Q: What does hybrid DFT (HSE06) give for orthorhombic Zn3Cd2S4Se(0 1 0) surface [Imm2] (7.9 Å thick film)?
A: The ionization potential (IP) is 6.17 eV.

Task: estimate the BLYP result for tetragonal AlPt2Co3(1 1 0) surface [P4/mmm] (7.6 Å thick film).
Answer: magnetization M 0.87 μB per atom

Q: What does DFT (r2SCAN) give for a neutral Al vacancy defect (site 1 of 4) in monoclinic Al7Ni5Rh2 [P2/m] (28 atoms per supercell, pure elements as reference)?
A: The formation enthalpy is 2.76 eV.

Q: What does EAM (force field) give for rhombohedral AgPdPt2Mg4 [R-3m]?
A: The V/N is 18.1 Å³ per atom.

Q: What does hybrid DFT (HSE06) give for orthorhombic Co4IrFe(1 1 0) surface [Pmmm] (4.1 Å thick film) (remark: not the ground state; doubtful)?
A: The WF is 4.79 eV.

Task: estimate the rVV10 result for a Cu substitutional on Sn (site 2 of 5) in orthorhombic ZnSn7O8 [Amm2] (site fraction 1/14).
Answer: ΔE_sub 2.04 eV

Task: estimate the DFT-PBEsol result for the (100) surface of BeZn3Te4 [I-42m] (8.9 Å film).
Answer: calculated minimum direct band gap 0.993 eV

Q: What does DFT (r2SCAN) give for trigonal NiCo2Hf3Si3(11-20) surface [P3m1] (7.9 Å thick film)?
A: The WF is 3.94 eV.